DFT results

We ran ωB97M-V//ωB97X-D3(BJ) on the gas-phase dissociative ionization e⁻ + YCl3(AsH3) → YCl3 + AsH3⁺ + 2 e⁻ (remark: not checked against measurements) and found that its minimum energy thermochemically required for the reaction at 0 K is 10.42 eV.